Simulation summary

Formula; Space group; Case; Functional; Remark; Result
reactant-complex minimum on the gas-phase potential energy surface for CH3CH2OH + Si(NH2)(OSiH3)3 → NH3 + Si(OSiH3)3(OCH2CH3); -; "singlet; second reactant: a molecular model of an amino group on oxide; surface modeled: silicon oxynitride"; PW6B95-D3(BJ)//ωB97X-D3(BJ); not checked against measurements; H(298 K) − ΣH(free reactants, 298 K) -32.9 kJ mol⁻¹
amorphous In-Ga-Zn-O (In:Ga:Zn = 4:2:3); -; "In atom (bonded to 6 O; 3.00 Å from the defect) at interstitial H (charge -1; as a hydroxyl; nearest metals In at 2.3 Å, Zn at 2.5 Å, In at 2.6 Å, Zn at 2.8 Å and In at 2.9 Å)"; HSE06 on r2SCAN geometries; "such values missed their lab check, which had only other elements; a learned potential made the glass; metals trap two of the electrons, and in HSE06 such forms are almost never as stable as charge +1; includes a lasting rearrangement of the glass; the sign means little, as η is near 1"; ¹¹⁵In NQCC (C_Q) 175 MHz
amorphous In-Ga-Zn-O (In:Ga:Zn = 2:1:1); -; "Ga atom (bonded to 4 O; 2.47 Å from the defect) at an O vacancy holding two H (charge 0; as two H on metals; the missing O was bonded to 1 In, 1 Ga and 2 Zn; nearest metals In at 1.9 Å, Ga at 2.0 Å, Zn at 2.1 Å, Zn at 2.2 Å and Zn at 3.6 Å)"; LAK on r2SCAN geometries; "such values missed their lab check; a learned potential made the glass"; ⁷¹Ga quadrupole coupling constant (C_Q) 13.3 MHz
magnesium- and titanium-codoped wurtzite AlN, with 12.5% and 12.5% of cation sites occupied, respectively; -; σ = 0, Al36Mg6Ti6N48 SQS (one configuration), homogeneous P reversal, wurtzite → h-BN-like → inverted wurtzite; r2SCAN+rVV10; not checked against measurements; "ΔEsw (switching barrier) 110.0 meV per formula unit; E_reversed − E_initial (dopants fixed in place) -3.4 meV per formula unit; spontaneous polarisation along c, taken as half the switched charge 126.2 μC/cm²"
Ga DB backed by three N atoms near the interface of Si3N4 with the polar faces of Al0.25Ga0.75N; -; 0.6 Å into the Al0.25Ga0.75N from interface 1, the metal face, (0001), of Al0.25Ga0.75N against Si3N4, Fermi level at the VBM of Al0.25Ga0.75N, against H2 molecules; HISS; "one site in one model; the defect moves or rebonds away from this site; not checked against measurements"; formation energy starting from the H-saturated site, charge state q = -1 4.23 eV
one antimony atom incorporated on the cobalt sublattice of CoSi at 4.3 Å below the Co/Si-terminated (100) face; -; -; rev-vdW-DF2; metastable, as a structure with a displaced host atom lies over 1 eV lower; "signed vertical distance of Sb above the clean slab's top atoms -3.97 Å; Sb offset from the lattice site 0.40 Å; minimum Sb–Co interatomic distance 2.48 Å; minimum Sb–Si interatomic distance 2.52 Å; partial charge on Sb from Bader analysis 0.26 e; max. host atom displacement 1.19 Å"
an interstitial O2 molecule in amorphous In-Ga-Zn oxide (In:Ga:Zn = 5:1:6); -; at a site beside a void where it rests at charge 0 as a triplet O2 molecule, with O bonded to no metal, and O bonded to no metal; DFT-r2SCAN; "a learned potential made the glass; not checked against measurements, and a related check on crystals missed; one site in one model; in a larger cell the conduction band may take its electrons"; effective U parameter (correlation energy) 0.80 eV
junction of two fcc Rh(111) electrodes with 7.1 Si atoms per nm² between them; -; lower layer first, close-packed directions parallel, aligned electrodes; LAK + Landauer transport; "the same calculation in r2SCAN missed its lab check on sharp joins of pure metals; an idealized interface"; "resistance–area product (RA) 0.496 fΩ m²; electron reflection coefficient R (mean) 52.4 %; G/A (Landauer) 1.056 ×10¹⁵ S/m²"
MgRh6As4; P-6m2; cell and coordinates from the r²SCAN meta-GGA; HSE06 + Boltzmann transport with a constant mean free path; not checked against measurements; "three-axis average of the transverse orbital MR at a field-mean free path product of 100 T nm 3.6 %; three-axis average of the transverse orbital MR at a field-mean free path product of 1000 T nm 84 %; longitudinal orbital MR (three-axis average, field × mean free path = 100 T nm) 2.3 %; longitudinal orbital MR (three-axis average, field × mean free path = 1000 T nm) 26 %"
AlCl* + H* → Al* + HCl* on the Ni(111) surface; -; -; rev-vdW-DF2; this method puts whole depositions too far uphill; reaction energy at infinite separation of the adsorbed species 2.23 eV
bare (110) face of NiAl; -; "surface Ni atom (bonded to H, 6 Al and 4 Ni, and to Al of the adsorbate; level with the adsorbate-free surface's top heavy atom) beside intact adsorbed AlHMe2, adsorption density 1.08 nm⁻²"; r2SCAN on r2SCAN+rVV10 geometries; partly dissociated, with a bond stretched by over 18%; "Bader charge on Ni in the ground state -1.52 e; Bader charge on core-ionised Ni, counting the hole's positive charge -0.70 e"
zinc-blende Si0.5Ge0.5; -; substitutional cobalt impurity at the silicon site, ordered alloy, lowest-energy configuration for each charge state; DFT-HSE06; not checked against measurements; "(0/-1) level relative to the valence band maximum 0.33 eV; pressure coefficient of ε(0/-1) − EV 7 meV/GPa; pressure coefficient of the (0/-1) transition level relative to the conduction band, as depth below the CBM -24 meV/GPa"
indium zinc oxide (amorphous, 5 In per 1 Zn); -; "O atom (bonded to 3 In; 3.49 Å from the defect) at interstitial H (charge +1; as a hydroxyl; nearest metals In at 2.5 Å, In at 2.7 Å, In at 2.8 Å, In at 2.8 Å and In at 2.9 Å)"; HSE06 on r2SCAN geometries; "such values missed their lab check; a learned potential made the glass"; nuclear quadrupole coupling constant C_Q of ¹⁷O 5.03 MHz
the reaction Al(CH3CH(CH2)CH3)(Cp)* → Al(Cp)* + CH3CH(CH2)CH3* on Al-terminated RuAl(100); -; -; RPBE//rev-vdW-DF2; the saddle has no imaginary mode on a rigid slab; barrier height from the adsorbed reactant to the transition state 0.48 eV
the gas-phase reaction Nb(O)H3 → Nb(O)H2 + H; -; -; CCSD(T)//PBE0-D3(BJ); not checked against measurements; bond dissociation energy at 298 K (as an enthalpy) 291.9 kJ mol⁻¹
aqueous conversion of [Al(C6H8N3O2)(H2O)3]²⁺ (octahedral, singlet, ligand bound by 1 amine N, 1 carboxyl O and 1 ring N, protonated at ring N) to [Al(C6H9N3O2)(OH)(H2O)3]²⁺ (octahedral, singlet, ligand bound by 1 carboxyl O and 1 ring N, protonated at amine N and ring N); -; "balanced by liquid water; ligand, in any protonation state: L-histidinate"; LC-ωPBE-D3(BJ)/SMD//B3LYP-D4 with no outer waters; not checked against measurements; standard Gibbs free energy change at 25 °C 20.5 kJ mol⁻¹